crystal & system & method & remark & result \\
\hline
F_O in amorphous In-Zn oxide (In:Zn = 1:3) & n-type limit (E_F at the CBM), ½F2 and ½O2 reservoirs, O site with pre-defect bonds In–O 2.08, 2.11, 2.35 Å and Zn–O 2.15 Å & r2SCAN & a learned potential made the glass; not checked against measurements; one site in one model & formation energy (charge +1) -1.67 eV \\
wurtzite CoO(0001) with 5.7 bridging OH per nm² (a model of cobalt's native oxide) & tetrakis(dimethylamido)hafnium adsorbed on a full inhibitor layer of acetic acid (bound by AcOH + OH* → C2H3O2* + H2O; 5.7 per nm²), less one molecule per cell,, 1.40 nm² cell, gas at 10 Pa & transition-state theory on optB88-vdW//r²SCAN+rVV10 & not checked against measurements; this method nearly closes the oxide's gap; with estimated vibrations & log10 of the equilibrium fractional coverage by the intact molecule, ignoring reactions (250 °C) -5.9 \\
ZnO (P63mc) at a doping level of 2.6×10²¹ cm⁻³ (6.25% substitution of O by Se) & periodic neutral impurities, r2SCAN lattice of the undoped host, spin-orbit coupling neglected & HSE06 on r²SCAN geometries & not checked against measurements; the valence band edge is ill-defined & theoretical mean energy of the second-lowest impurity band in the gap (above the valence band edge) 0.65 eV; theoretical bottom of the second-lowest impurity band in the gap (above the valence band edge) 0.23 eV; theoretical top of the second-lowest impurity band in the gap (above the valence band edge) 0.96 eV; filling of the second-lowest impurity band in the gap 100 %; share on Se of the second-lowest impurity band in the gap 37 %; share on Se's neighbors of the second-lowest impurity band in the gap 22 % \\
Si substituting for Sc at the Σ3 (112)[1-10] symmetric tilt grain boundary in L12 Al3Sc & GB solute coverage = 1.22 atoms nm⁻² & PBEsol + Landauer transport & the same calculation in r2SCAN missed its lab check on pure metals' clean boundaries; may not be converged & specific resistance added to the clean boundary's 0 fΩ m²; specific resistance 1.74 fΩ m²; mean electron reflection probability 49.5 %; Landauer conductance per area 0.2850 ×10¹⁵ S/m² \\
reaction H2O2 + SiH2(SiH3)2 → H2O + SiH(OH)(SiH3)2 in aqueous solution & undissociated species, c = 1 mol/L, pure H2O as implicit solvent only & ωB97M-V/SMD//B3LYP-D4 & checked against only a few measurements & Gibbs energy of reaction at 25 °C -398.8 kJ/mol; electronic energy of reaction -415.7 kJ/mol \\
gaseous Rh(acac)(CO) & name: (acetylacetonato)(carbonyl)rhodium & ωB97M-V without VV10//ωB97X-D3(BJ) & - & dipole moment 2.93 D \\
InGaZnO4 in the amorphous phase & In atom (with a share of the trapped electrons; neighbours O at 2.14, 2.18, 2.30 and 2.32 Å; nearest metal Ga at 2.61 Å; 1.52 Å from the defect) at an O vacancy holding one H (charge -1; as H on metal; the missing O was bonded to 1 In, 1 Ga and 1 Zn; nearest metals In at 1.5 Å, Ga at 1.6 Å, Ga at 2.6 Å, Ga at 3.5 Å and Ga at 3.6 Å) & r2SCAN & a learned potential made the glass; the structure isn't a minimum in HSE06; metals trap two of the electrons, and in HSE06 such forms are almost never as stable as charge +1 & gain of s electrons in the atom's sphere (relative to the same atom without the defect) 0.12 \\
reaction Ru(chd)(CO)3* + O* → Ru(cyclo[CH2CHCHCHCHCH])(CO)3* + OH* on Ru(0001) precovered with 7.5 O per nm² & 1.59 nm² cell, chd: 1,3-cyclohexadiene & RPBE//rev-vdW-DF2 & the clean surface's cell may differ in width & energy of the transition state less that on the clean surface, both relative to the gas 1.68 eV \\
non-crystalline In-Ga oxide of metal composition In:Ga = 1:1 & Ga atom (bonded to 4 O; 3.24 Å from the defect) at interstitial H (charge -1; as H on metal; nearest metals Ga at 1.6 Å, Ga at 2.5 Å, Ga at 2.5 Å, In at 2.9 Å and Ga at 3.2 Å) & HSE06 on r²SCAN geometries & such values missed their lab check; a learned potential made the glass; usually not the lowest form at this charge; the sign means little, as η is near 1 & quadrupole coupling C_Q of ⁷¹Ga 31.9 MHz \\
S vacancy near the interface of amorphous SiO2 on single-layer MoS2 & 1.5 Å into the 2D MoS2 monolayer from interface 2, 3 Mo nearest neighbours & HISS & one site in one model; the defect moves or rebonds away from this site; includes a wider rearrangement of the stack; not converged with the cell's size; the same calculation in HSE06 missed its lab check & effective correlation energy U (charge +1) 0.68 eV \\
antipolar orthorhombic (Pbca) HfO2 with Nd on 18.8% of the cation sites and compensating vacancies on 4.69% of the O sites & stress-free, one quasi-random Hf26Nd6O61 cell & r2SCAN & not checked against measurements; the antipolar phase is strongly distorted; 4f levels left out & theoretical band gap (counting any defect levels) 4.23 eV \\
reaction CH3C(CH2)OH* → CH3C(CH)OH* + H* on Ru/Si-terminated CsCl-type RuSi(110) & - & harmonic transition-state theory on optB88-vdW//rev-vdW-DF2 & the same calculation in rev-vdW-DF2 missed its lab check on barriers & log10 of the forward rate constant in s⁻¹ (200 °C) 2.0; log10 of the forward rate constant in s⁻¹ (300 °C) 3.7; log10 of the forward rate constant in s⁻¹ (400 °C) 5.0; log10 of the backward rate constant in s⁻¹ (300 °C, per site at unit coverages) 7.0; log10 of the reaction probability per collision from the gas (300 °C) -5.6 \\
gas-phase reaction ZnMe(Me-amd) → Zn(Me-amd) + Me & Me-amd: N,N'-dimethylacetamidinato & ωB97M(2)//PBE0-D3(BJ) & the same calculation in ωB97M-V missed its lab check & bond dissociation enthalpy at 298 K 312.4 kJ/mol \\
Rh(111) with an adatom & reaction Rh(hfac)* → Rh(hfac)(g) at the added Rh atom (originally bonded to 3 Rh), 1.55 nm² cell & RPBE//r²SCAN+rVV10 & not checked against measurements; a structure isn't fully relaxed; another spin state is close in energy; its electronic state is in doubt; r2SCAN+rVV10's magnetism here may be an artefact & desorption energy of the etch product 1.30 eV \\
gas-phase dissociative ionization e⁻ + Al(NMe2)3 → Al(NMe2)2⁺ + NMe2 + 2 e⁻ & - & B2GP-PLYP-D3(BJ)//ωB97X-D3(BJ) & not checked against measurements & thermochemical threshold energy at 0 K 10.18 eV \\
B-niobium pentoxide & Sn incorporated on the Nb sublattice & r2SCAN & - & unpaired electrons (charge +1) 0.0; unpaired electrons (charge 0) 1; unpaired electrons (charge -1) 0.0 \\